compound & theory & remark & result \\
\hline
non-crystalline Se$_{66}$Ge$_{22}$Sb$_{12}$ & r2SCAN with HSE06's shift & a learned potential made the glass; this method failed a lab check: Tauc gap, between like materials & calculated optical gap E$_{opt}$ from Tauc extrapolation 1.72 eV \\
amorphous Zr58Ta42 oxide & r2SCAN with HSE06's shift & a learned potential made the glass & calculated optical gap E$_{opt}$ from Tauc extrapolation 4.83 eV; optical constant n at 633 nm 2.174 \\
amorphous Ta70Hf30 oxide & r2SCAN with HSE06's shift & a learned potential made the glass & calculated optical gap E$_{opt}$ from Tauc extrapolation 4.74 eV; optical constant n at 633 nm 2.078 \\
non-crystalline Hf$_{0.89}$Al$_{0.11}$O$_{1.75}$N$_{0.13}$ & r2SCAN with HSE06's shift & a learned potential made the glass & calculated optical gap E$_{opt}$ from Tauc extrapolation 4.58 eV; optical constant n at 633 nm 2.122 \\
non-crystalline SiO$_{2}$-BaO (molar ratio 55:45) & r2SCAN with HSE06's shift & a learned potential made the glass & calculated optical gap E$_{opt}$ from Tauc extrapolation 5.91 eV; optical constant n at 633 nm 1.662 \\
amorphous Ge28Ga23Se35Te14 & r2SCAN with HSE06's shift & a learned potential made the glass; this method failed a lab check: Tauc gap, between like materials & calculated optical gap E$_{opt}$ from Tauc extrapolation 0.949 eV \\
amorphous Hf32La30Zr28Nb10 oxide & r2SCAN with HSE06's shift & a learned potential made the glass & calculated optical gap E$_{opt}$ from Tauc extrapolation 4.84 eV; optical constant n at 633 nm 2.102 \\
non-crystalline Al$_{2}$O$_{3}$-HfO$_{2}$-TiO$_{2}$-ZrO$_{2}$ (molar ratio 29.9:27.3:23.4:19.5) & r2SCAN with HSE06's shift & a learned potential made the glass & calculated optical gap E$_{opt}$ from Tauc extrapolation 4.57 eV; optical constant n at 633 nm 1.962 \\